DFT results

According to r²SCAN+rVV10, a gain peak (mostly the symmetric B-H stretch of BH2 bonded to Ge and Si) in the infrared difference spectrum (after less before, reacting groups only, field normal to the surface, 20 cm-1 line width) of the step BH3(g) → BH2* + H* (at the two atoms of one dimer (bare Si and bare Ge)) on otherwise hydrogen-saturated 2×1 silicon (001) surface (2.4 nm² cell) (remark: the product may have lower forms) has a harmonic vibrational frequency of 2473 cm-1.
At the PBEsol at r²SCAN's lattice level, interstitial H next to interstitial N in 4H-SiC [P63mc] (4H polytype, charge 0, Cs symmetry, local vibrational mode: the highest of 8, mainly a stretch of C-H) shows a harmonic frequency of 2812 cm-1.
At the PBEsol level, the band of the antisymmetric deformation of CH3 bonded to C (2 modes per cell) at the reacting site after the step EtSH → SEt* + H* (EtSH dissociates at a bond to H) on clean Co(0001) (0.8 nm² cell) (remark: such values missed their lab check in r2SCAN+rVV10; the product may have lower forms) shows an intensity-weighted mean harmonic frequency of 1406 cm-1.
At the rev-vdW-DF2 level, the band of the antisymmetric N-C stretch of CH3 bonded to N (mixed with the skeletal bend at Hf bonded to five N; 2 modes per cell) at the reacting site after the step N-H* + Hf(NMe2)4 → N-Hf(NMe2)3* + HNMe2 on AlN(10-10), with one NH2 on each top Al and one H on each top N (0.9 nm² cell) (remark: the product may have lower forms) shows an intensity-weighted mean harmonic frequency of 1146 cm-1.
According to r²SCAN+rVV10, the band of the antisymmetric Mo-Cl stretch of Cl bonded to Mo (mixed with the skeletal bend at Mo bonded to four Cl and N; one mode per cell) at the reacting site before the step N-MoCl4* + NH3 → N-MoCl3(NH2)* + HCl (earlier: MoCl5 binds at N-H and loses Cl as HCl; one surface proton had also moved) on β-Si<sub>3</sub>N<sub>4</sub>(0001) with NH<sub>2</sub> and NH coverages of 6.0 and 6.0 nm⁻² (1.5 nm² cell) (remark: such values missed their lab check in r2SCAN+rVV10; less sure, as it couples to atoms that were held) has a harmonic vibrational frequency of 377 cm-1 and a harmonic vibrational frequency upon H-to-D isotopic substitution of 376 cm-1.
According to rev-vdW-DF2, the band of the O-H stretch of OH bonded to Si (3 modes per cell) at the reacting site before the step O-H* + HfCl4 → O-HfCl3* + HCl on OH-terminated α-cristobalite SiO<sub>2</sub>(101) with 4.9 single Si-OH groups per nm² (1.6 nm² cell) (remark: such values missed their lab check in r2SCAN+rVV10) has an intensity-weighted mean harmonic frequency of 3622 cm-1.
According to r²SCAN, substitutional P on the Si site next to an interstitial H atom in sinoite (disilicon dinitride oxide) (charge 0, C1 symmetry, local vibrational mode: the highest of 4, mainly a stretch of P-H) has a harmonic frequency of 2335 cm-1 and a wavenumber ν̃ in the harmonic approximation for ²H on the defect's H site of 1674 cm-1.
According to r²SCAN, an O monovacancy next to an interstitial H atom in rhombohedral lanthanum aluminum oxide [R-3c, #167] (charge +1, C2 symmetry, local vibrational mode: the 2nd highest of 3) (remark: the H fills the vacancy) has a harmonic frequency of 1008 cm-1 and a harmonic frequency calculated in the 80-atom host supercell with one k-point of 1008 cm-1.
According to rev-vdW-DF2, the band of the O-H stretch of weakly hydrogen-bonded OH bonded to two Al (2 modes per cell) at the reacting site after the step O-H* + O-MoF5* → (O)2MoF4* + HF (earlier: MoF6 binds at O-H and loses F as HF) on hydroxylated α-Al2O3(0001), with 15.3 bridging OH per nm² (1.4 nm² cell) (remark: such values missed their lab check in r2SCAN+rVV10; the product may have lower forms) has an intensity-weighted mean harmonic frequency of 3662 cm-1.
According to PBEsol at r²SCAN's lattice, P on N's site next to interstitial H in wurtzite GaN [P63mc] (charge +1, Cs symmetry, local vibrational mode: the 3rd highest of 6 found about its light atoms) (remark: the structure may be metastable in r2SCAN; may lie within the host's longitudinal optical band) has a harmonic frequency of 736 cm-1.
According to rev-vdW-DF2, the band of the bend of OH bonded to three La (the highest in wavenumber of 6 such; one mode per cell) on hydroxylated hexagonal La2O3(0001), with 10.0 OH per nm² (1.2 nm² cell) (remark: such values missed their lab check in r2SCAN+rVV10; one of several forms of this termination) has a harmonic vibrational frequency of 1072 cm-1.
At the r²SCAN+rVV10 level, the band of the bend of OH bonded to Ge (the lower in wavenumber of 2 such; one mode per cell) at the reacting site after the step O-H* + Hf(NEtMe)4 → O-Hf(NEtMe)3* + HNEtMe on 2×1-reconstructed (100) face of germanium with each row consisting of identically oriented OH–Ge–Ge–H dimers (1.3 nm² cell) (remark: the product may have lower forms) shows a harmonic vibrational frequency of 959 cm-1 and a harmonic vibrational frequency upon H-to-D isotopic substitution of 708 cm-1.